At the CCSD(T)//ωB97X-D3(BJ) level, the metathesis reaction MoO2Cl2 + BBr3 → MoO2BrCl + BBr2Cl in the gas phase (remark: not checked against measurements; its basis overbinds saddles with such heavy atoms, so the barrier is probably too low) shows a relative enthalpy ΔH of the singlet TS in step 1 of 2 at 298 K (separated reactants as zero) of 25.4 kJ mol⁻¹.
According to r²SCAN-D4//ωB97X-D3(BJ), the metathesis reaction HfCl4 + SiF4 → HfCl3F + SiClF3 in the gas phase (remark: not checked against measurements; part of the path wasn't followed, so the barrier may be higher) has a H(TS) − ΣH(isolated reactants) at 298 K for the singlet path of 60.3 kJ mol⁻¹.